Computed values

We ran hybrid DFT (HSE06) on Br on the N site in β-silicon nitride (#176) (at the 2c position, 3 × Si at ⟨d⟩ = 1.73 Å) and found that its zero phonon line (hole capture at charge 0) is 3.02 eV, its relaxation energy (hole capture at charge 0) is 1.13 eV, its mean phonon energy (hole capture at charge 0) is 74 meV, its lower bound on the Huang Rhys factor (hole capture at charge 0) is 15.2, its classical barrier to nonradiative capture (hole capture at charge 0) is 0.79 eV and its emission peak if radiative (hole capture at charge 0) is 1.89 eV. When Ti on the W site in 2H-tungsten disulfide is calculated with hybrid DFT (HSE06) (remark: this method missed its lab check on levels), the zero phonon line (hole capture at charge -2) is 0.81 eV, the relaxation energy (hole capture at charge -2) is 0.02 eV, the emission peak if radiative (hole capture at charge -2) is 0.80 eV and the emission width at 300 K (hole capture at charge -2) is 0.07 eV. When vanadium on the In site in indium gallium zinc oxide (ZnInGaO4) (#160) is calculated with hybrid DFT (HSE06) (remark: this method missed its lab check on levels), the zero phonon line (hole capture at charge 0) is 1.92 eV, the relaxation energy (hole capture at charge 0) is 0.97 eV, the mean phonon energy (hole capture at charge 0) is 65 meV, the lower bound on the Huang Rhys factor (hole capture at charge 0) is 14.9, the classical barrier to nonradiative capture (hole capture at charge 0) is 0.24 eV and the emission peak if radiative (hole capture at charge 0) is 0.95 eV. We ran r2SCAN with HSE06 band edges on Ta on the Cu site in cuprite (cuprous oxide) (remark: an unsure finite-size correction) and found that its zero phonon line (electron capture at charge +3) is 1.25 eV, its relaxation energy (electron capture at charge +3) is 0.01 eV and its emission width at 300 K (electron capture at charge +3) is 0.05 eV. We ran DD-RSH-CAM on Be on Zr's site in ZrO2 (P42/nmc) and found that its zero phonon line (electron capture at charge +4) is 4.85 eV, its relaxation energy (electron capture at charge +4) is 1.78 eV, its mean phonon energy (electron capture at charge +4) is 125 meV, its classical barrier to nonradiative capture (electron capture at charge +4) is 1.32 eV, its emission peak if radiative (electron capture at charge +4) is 3.07 eV and its emission width at 300 K (electron capture at charge +4) is 1.12 eV. We ran r2SCAN+rVV10 with HSE06 band edges on Ge on the As site in monoclinic arsenic triselenide (#14) (4e Wyckoff site, 3 Se neighbours, mean distance 2.42 Å) (remark: a charge may not be stable; this method missed its lab check on levels) and found that its zero phonon line (electron capture at charge 0) is 1.24 eV, its relaxation energy (electron capture at charge 0) is 0.49 eV, its mean phonon energy (electron capture at charge 0) is 18 meV, its lower bound on the Huang Rhys factor (electron capture at charge 0) is 26.9, its classical barrier to nonradiative capture (electron capture at charge 0) is 0.29 eV and its emission width at 300 K (electron capture at charge 0) is 0.38 eV. When an interstitial Ag atom in rutile titanium dioxide (#136) is calculated with r2SCAN with HSE06 band edges (remark: a lower state may be missing; a charge may not be stable; the guest may have taken a host atom's site), the zero phonon line (electron capture at charge +2) is 1.90 eV, the relaxation energy (electron capture at charge +2) is 0.69 eV, the mean phonon energy (electron capture at charge +2) is 61 meV, the lower bound on the Huang Rhys factor (electron capture at charge +2) is 11.2, the classical barrier to nonradiative capture (electron capture at charge +2) is 0.53 eV and the emission width at 300 K (electron capture at charge +2) is 0.53 eV. We ran hybrid DFT (HSE06) on Ti on Al's site in InAl7N8 (Cm) (an ordered alloy, on the 4b site with 4 N neighbours at a mean 1.90 Å) (remark: this method missed its lab check on levels) and found that its zero phonon line (hole capture at charge 0) is 3.28 eV, its relaxation energy (hole capture at charge 0) is 0.81 eV, its mean phonon energy (hole capture at charge 0) is 84 meV, its lower bound on the Huang Rhys factor (hole capture at charge 0) is 9.6, its classical barrier to nonradiative capture (hole capture at charge 0) is 1.89 eV and its emission peak if radiative (hole capture at charge 0) is 2.47 eV. When Sr on the Ge site in zinc-blende Ge0.5Si0.5 (#216) is calculated with r2SCAN with HSE06 band edges (remark: not converged with the cell's size), the zero phonon line (electron capture at charge 0) is 0.63 eV, the relaxation energy (electron capture at charge 0) is 0.13 eV, the mean phonon energy (electron capture at charge 0) is 26 meV, the lower bound on the Huang Rhys factor (electron capture at charge 0) is 4.9, the classical barrier to nonradiative capture (electron capture at charge 0) is 0.51 eV and the emission width at 300 K (electron capture at charge 0) is 0.20 eV. When Sn on the Li site in ferroelectric lithium niobate is calculated with DD-RSH-CAM (remark: a charge may not be stable), the zero phonon line (hole capture at charge +2) is 4.91 eV, the relaxation energy (hole capture at charge +2) is 0.79 eV, the mean phonon energy (hole capture at charge +2) is 97 meV, the lower bound on the Huang Rhys factor (hole capture at charge +2) is 8.1, the classical barrier to nonradiative capture (hole capture at charge +2) is 5.41 eV and the emission peak if radiative (hole capture at charge +2) is 4.12 eV. We ran hybrid DFT (HSE06) on H on O's site in B-Nb2O5 (C2/c) (on the 8f site with 2 Nb neighbours at a mean 1.94 Å) (remark: this method missed its lab check on levels) and found that its zero phonon line (hole capture at charge 0) is 3.68 eV, its relaxation energy (hole capture at charge 0) is 0.90 eV, its mean phonon energy (hole capture at charge 0) is 92 meV, its lower bound on the Huang Rhys factor (hole capture at charge 0) is 9.8, its classical barrier to nonradiative capture (hole capture at charge 0) is 2.15 eV and its emission peak if radiative (hole capture at charge 0) is 2.78 eV. We ran DD-RSH-CAM on Ta on Ba's site in tetragonal BaTiO3 (P4mm) (remark: the perfect host is probably unstable at 0 K) and found that its zero phonon line (hole capture at charge +2) is 3.36 eV, its relaxation energy (hole capture at charge +2) is 1.28 eV, its mean phonon energy (hole capture at charge +2) is 80 meV, its lower bound on the Huang Rhys factor (hole capture at charge +2) is 16.0, its classical barrier to nonradiative capture (hole capture at charge +2) is 0.85 eV and its emission peak if radiative (hole capture at charge +2) is 2.09 eV.